Cs2Tl2MnCl6 (C2/m)
functional: r2SCAN+U+rVV10
effective electron mass at 11° to the [101] direction: 0.64 m_e
electron mass parallel to the b-axis: 0.72 m_e
conduction-band effective mass along the [10−1] axis: 1.8 m_e

ScGa3 (P6_3/mmc)
functional: r2SCAN
CIELAB lightness: 85
redness (a*): -3
CIE b*: 1
C*_ab: 3

Sc2Ir3PtSi4 (P-4m2)
functional: r2SCAN
volume-specific absorption cross-section σ_abs/V of a small sphere in H₂O (400–700 nm): 17 μm²/μm³
volume-specific absorption cross-section σ_abs/V of a small sphere in H₂O (700–1350 nm): 5.5 μm²/μm³

FeCoNi6 (P4/mmm)
functional: r2SCAN
incompressibility: 213 GPa

In2AlSe4 (I-42m)
functional: r2SCAN+rVV10
Al quadrupolar coupling magnitude: 7.51 MHz
highest zero-field quadrupole resonance frequency of the Al nuclei: 2.25 MHz
electric field gradient (EFG) V_zz at selenium nuclei: 16.2 ×10²¹ V/m²
(V_xx − V_yy)/V_zz at the Se site: 0.98

Co2CuSi2 (P4/mbm)
functional: r2SCAN
CIELAB lightness: 74
redness (a*): -1
CIE b*: 4
C*_ab: 4

CrB3 (R-3m)
functional: r2SCAN
average QTAIM charge of Cr: 1.15 e
average QTAIM charge of B: -0.38 e

Nb3W2Mo2 (P-1)
functional: r2SCAN
ΔE_f: -0.1 eV per atom

Ba2AgGe3 (Fmmm)
functional: r2SCAN
solar absorptivity of the opaque material: 57 %
light transmittance τ_v of a 10 nm layer: 31 %
width of the energy range where the principal components of Re ε differ in sign: 0.00 eV
average imaginary part of the interband relative permittivity (800–2500 nm): 17

KSeH (R3m)
functional: r2SCAN+rVV10
bulk-to-shear modulus ratio: 2.36
longitudinal sound velocity: 3.04 km s⁻¹
shear wave velocity: 1.58 km s⁻¹
average elastic wave velocity v_m: 1.77 km s⁻¹
Debye temperature θ_D: 181 K
minimum lattice contribution to the thermal conductivity: 0.41 W/m-K

prilocaine (P-1)
functional: r2SCAN+rVV10
average QTAIM charge of C: 0.21 e
average QTAIM charge of H: 0.06 e
average QTAIM charge of O: -1.26 e
average QTAIM charge of N: -1.31 e

FeSc2TiO6 (P1)
functional: r2SCAN+U
ΔE_f: -3.2 eV per atom